Ru₂LaKO₆ (P4/mmm, #123)
functional: PBEsol
remark: doubtful
largest on-site spin moment: 0.188 μB

Mn₂Bi₂O₇ (C2/m, #12)
functional: r2SCAN
largest on-site spin moment: 4.210 μB

KCu2NiF7 (C2/c)
functional: r2SCAN
largest on-site spin moment: 1.780 μB

CrSnTlF₇ (Cmcm, #63)
functional: r2SCAN
largest on-site spin moment: 3.730 μB

TiNb₂HfO₈ (Cmm2, #35), +1.5% biaxial strain in the (010) plane
functional: LAK
largest on-site spin moment: 0.656 μB

K2MgNiF6 (Fm-3m), at 5 GPa
functional: PBEsol
largest on-site spin moment: 1.708 μB

V₆O₇F₅ (Amm2, #38), Amm2 order with 60% unlike pairs
functional: HSE06
largest on-site spin moment: 1.570 μB

CuTeMoO₆, isolated sheet
functional: PBEsol
largest on-site spin moment: 0.617 μB

AgSbVO₄ (P4₃22, #95)
functional: PBE+U
largest on-site spin moment: 1.880 μB

rhodochrosite (MnCO3) (R-3c), -1.5% biaxial strain in the (10-10) plane, other dimensions held
functional: LDA+U
largest on-site spin moment: 4.565 μB
experiment: unstrained MnCO3 (calcite, R-3c): ordered moment 5 μB (for Mn)

Ga₁₅YEu₄ (R-3m, #166)
functional: PBE+U
largest on-site spin moment: 6.690 μB

CoTlCs₂F₆ (C2/m, #12)
functional: r2SCAN
largest on-site spin moment: 3.220 μB

CuVBr₂F (P2/m, #10)
functional: HSE03
largest on-site spin moment: 2.107 μB

MnCr₇O₁₂ (R-3, #148)
functional: r2SCAN
largest on-site spin moment: 4.490 μB

CrTi₃Na₂O₉ (C2/m, #12)
functional: PBE+U
largest on-site spin moment: 2.150 μB

In₃Cr₂Ti₁₁ (Pmm2, #25)
functional: PBE
largest on-site spin moment: 2.040 μB